| compound | symmetry | case | functional | calculated E_g (direct) [eV] |
|---|---|---|---|---|
| (11-20)-oriented LiTl2GaF6 surface | P-3m1, no. 164 | 11.7-Å-thick slab | hybrid DFT (HSE06) | 6.074 |